Computed values

GGA-PBEsol gives the (10-10) surface of delafossite AgAlO2 (R-3m) (6.7 Å film) a work function φ of 5.4 eV.